DFT results

Nb2AlC MAX phase [P63/mmc], Li substituting for Al, 1 in 8 by r2SCAN+rVV10 -> DOS near EF (about ±0.4 eV) 0.382 states/eV per atom
NbCo2B2 [Cmc21] by vdW-DF3-opt1 -> DOS near EF (about ±0.2 eV) 0.731 states/eV per atom
Ga8TeSe5S2 [P3m1, No. 156], neutral Se vacancy (site 1 of 5), 48-atom simulation cell, with respect to the elemental phases by r2SCAN+D3(BJ) -> defect formation energy 3.2 eV
Ti3Ni4 [R-3], Rh substituting for Ti, 1 in 12 by r²SCAN -> substitutional energy 0.4 eV